TASK run on ordered Hg0.25Zn0.75S (space group P3m1), +2% biaxial strain in the (0001) plane, other dimensions held finished: hole effective mass (harmonic mean over directions) = 0.595 m₀
DFT-PBEsol run on chalcopyrite ZnSiP2 (space group I-42d), -1.6% biaxial strain in the (110) plane finished: hole effective mass (harmonic mean over directions) = 0.267 m₀, strain-induced change in total energy = 5.965 meV atom⁻¹, average in-plane normal stress (+ tensile, − compressive) = -3.232 GPa [experiment: unstrained ZnSiP2 (I-42d): hole mass = 0.4 m_e]
non-SCC DFTB+LJ (tight binding) run on h-BN (space group P63/mmc), +1.5% uniaxial strain along [1-100] (remark: doubtful) finished: hole effective mass (harmonic mean over directions) = 0.960 m₀
GLLB-SC run on Al6Se5S (space group P3m1), -1.5% biaxial strain in the (0001) plane finished: hole effective mass (harmonic mean over directions) = 0.741 m₀
rSCAN run on CrGaB2O6 (space group R-3), +2.25% uniaxial strain along [0001], other dimensions held (remark: doubtful) finished: hole effective mass (harmonic mean over directions) = 3.309 m₀
r²SCAN+rVV10 run on Sr2ZnWO6 (space group Fm-3m) (remark: doubtful) finished: hole effective mass (harmonic mean over directions) = 0.683 m₀
DFT-PBEsol run on Ag4Zn2TiGeS8 (space group C2), on the lattice of Ag4Zn2TiGeSe8 finished: hole effective mass (harmonic mean over directions) = 1.246 m₀
DFT (LDA) run on KCdCO3F (space group P-6m2) (remark: doubtful) finished: hole effective mass (harmonic mean over directions) = 6.485 m₀